Simulation summary

Compound; Case; Theory; Remark; Adsorption energy before reaction, E(adsorbed) − E(separated) [eV]; ΔE_rxn from the separated reactants to the separated products, at the most favourable site found [eV]
α-cristobalite SiO₂(101) with 4.9 Q3 silanols (single Si-OH) per nm²; "reaction O-BCl2* + NH3 → O-BCl(NH2)* + HCl (co-reactant's ligand exchange; following O-H* + BCl3 → O-BCl2* + HCl; the grafted B is bonded to one O of the surface), 1.63 nm² cell"; r2SCAN+rVV10; not checked against measurements; -1.57; -0.46